DFT results

compound  symmetry  case  functional  result
chalcopyrite CuGaS2  No. 122  (110) surface plane, film thickness 9.5 Å  rVV10  ionization potential (IP) 5.5 eV
Ba2PtH6  Cmce  (110) surface, 10.9 Å film  DFT (r2SCAN)  calculated direct band gap 2.380 eV